crystal & symmetry & case & method & remark & result \\
\hline
Al3NPAs & Imm2 & (010) surface, 7.4 Å film & LAK & doubtful: it includes the strain energy of another functional's geometry & surface energy γ 0.80 J m⁻² \\
TiVO4 & #113 & - & GGA-PBE & - & E_f -2.68 eV per atom \\